* tetragonal Sc$_{3}$RuGa$_{2}$ (space group P4/mmm, no. 123): r2SCAN meta-GGA mean imaginary part of the interband dielectric function from 800 to 2500 nm 18
* monoclinic Zr$_{2}$Pd$_{4}$Cu$_{3}$ (space group C2/m, no. 12): r2SCAN meta-GGA mean imaginary part of the interband dielectric function from 800 to 2500 nm 28
* Mg5AgAu6 (space group Immm): r2SCAN meta-GGA mean imaginary part of the interband dielectric function from 800 to 2500 nm 29
* tetragonal Pd$_{2}$Pt$_{6}$Zn (space group P4$_{2}$/mnm, no. 136): r2SCAN meta-GGA mean imaginary part of the interband dielectric function from 800 to 2500 nm 66
* orthorhombic CuPdRhSe$_{4}$ (space group Imma, no. 74): r2SCAN meta-GGA mean imaginary part of the interband dielectric function from 800 to 2500 nm 18
* MgZn2-type HfAl$_{2}$: r2SCAN meta-GGA mean imaginary part of the interband dielectric function from 800 to 2500 nm 43
* trigonal Sc$_{3}$RuZn$_{8}$ (space group P3m1, no. 156): r2SCAN meta-GGA mean imaginary part of the interband dielectric function from 800 to 2500 nm 42
* Cu4AgAu5 (space group P4/mmm): r2SCAN meta-GGA mean imaginary part of the interband dielectric function from 800 to 2500 nm 8.2
* PdAg4Au3 (space group C2/m): r2SCAN meta-GGA mean imaginary part of the interband dielectric function from 800 to 2500 nm 15
* tetragonal Cu$_{4}$Au$_{2}$Zn (space group I4/mmm, no. 139): r2SCAN meta-GGA mean imaginary part of the interband dielectric function from 800 to 2500 nm 58
* tetragonal Zr$_{2}$MoB$_{2}$ (space group P4/mbm, no. 127): r2SCAN meta-GGA mean imaginary part of the interband dielectric function from 800 to 2500 nm 36
* monoclinic Sr$_{3}$Ge$_{3}$Si (space group C2/m, no. 12): r2SCAN meta-GGA mean imaginary part of the interband dielectric function from 800 to 2500 nm 18